First-principles data

At the TASK on r2SCAN geometries level, SiGe (F-43m) with In on 3.12% of the Si sites (7.3×10²⁰ cm⁻³) (ordered alloy, periodic array of neutral dopants, at the undoped r2SCAN lattice, no spin-orbit coupling) (remark: the same calculation in HSE06 missed its lab check) shows a calculated shift in band-gap energy when the undoped host is given as many holes, balanced by a uniform negative background charge of 0.018 eV, a hole effective mass from the plasma frequency (undoped host in jellium, same p) of 0.294 m0 and an unscreened ħω_p (undoped host, same hole concentration in jellium) of 1.85 eV.